Simulation summary

compound  symmetry  case  method  local magnetic moment on Cr in the most stable configuration [Bohr magnetons]
ZrSi2  Cmcm  Cr migration by the vacancy mechanism, on Zr's site, paired with a vacancy of Zr, axes c < a < b  optB86b-vdW on r2SCAN geometries  1.65